First-principles data

Compound, Symmetry, System, experimental value, Functional, Result
TaNbB, No. 63, spin-orbit: if heavy, -, "Eliashberg theory (on r²SCAN's linear response, with PBEsol's spin-orbit correction)", "intrinsic coherence length ξ_0 (r²SCAN, SOC-corrected where applicable) 1310 nm; λ_ep⟨(ħω)²⟩ in r²SCAN, including any correction for spin–orbit coupling 345 meV²"
SrGe2O5(0 2 1), No. 55, -, -, DFT-r2SCAN, surface energy 0.97 J m⁻²
MgSn2O3, No. 62, "temperature: 300, mass of: O, mass: 64.0", -, "Boltzmann equation in r²SCAN, with O's mass set to 64", "share of κ_lat due to interband phonon tunnelling at 300 K (r2SCAN, Boltzmann equation, mass substitution on one element) 11.30 %; four-phonon contribution to the total scattering rate of heat-carrying phonons at 300 K with one element's mass modified (BTE, r2SCAN) 10.1 %; phonon mean free path at 50% cumulative lattice thermal conductivity at 300 K (BTE, r2SCAN, one element's mass changed) 21.6 nm; κ_L along a at 300 K (BTE, r2SCAN, one element's mass modified) 2.06 W m-1 K-1; κ_l,b (300 K, BTE, r2SCAN, mass substitution on one element) 4.20 W m-1 K-1; c-axis lattice thermal conductivity at 300 K from the Boltzmann transport equation in r2SCAN with the atomic mass of one element altered 2.25 W m-1 K-1"
antiperovskite Mn4N, Pm-3m, -, "ordered moment = 3.9 μB (for Mn, corner Mn site), saturation magnetisation = 0.23 T (cubic, 298 K)", DFT-r2SCAN, maximum local magnetic moment 4.25 Bohr magnetons; saturation magnetic polarisation J_s 1.08 T; modulus of the electron spin polarization P(E_F) 19 %; energetic preference for ferromagnetism over the lowest-lying alternative ordering -172 meV per magnetic atom